DFT results

CuGaBr4 (space group C2) was studied in GW (G0W0 from HSE06), where its E_onset (α = 10 μm⁻¹) equals 4.680 eV, its 589 nm reflectivity equals 10.44 %, its n(589 nm) equals 1.955, its 589 nm extinction coefficient equals 0.000, its n(193 nm) equals 2.594 and its 193 nm extinction coefficient equals 0.107.